First-principles data

IrRhZnGa (F-43m) (-3% biaxial strain in the (110) plane) was studied in MACE-MPA-0 (machine-learned potential), where its energy relative to the unstrained structure equals 30.79 meV per atom and its mean in-plane stress σ_∥ (positive = tensile) equals -12.90 GPa. trigonal Ca-Mg-Bi compound CaMg2Bi2 (P-3m1) (+1.5% (0001) biaxial strain, out-of-plane dimension fixed) was studied in DFT (LDA), where its energy relative to the unstrained structure equals 4.416 meV per atom and its mean in-plane stress σ_∥ (positive = tensile) equals 1.580 GPa. Within DFT-PBEsol, 2H-AlN (+1% axial strain in the [0001] direction) is found to have an energy relative to the unstrained structure of 1.022 meV per atom and a longitudinal stress in uniaxial tension (+) or compression (−) of 3.160 GPa. Within DFT-PBEsol, LiNbO3-type MgTiO3 (R3c) (+2% axial strain in the [11-20] direction) is found to have an energy relative to the unstrained structure of 3.063 meV per atom and a longitudinal stress in uniaxial tension (+) or compression (−) of 4.879 GPa.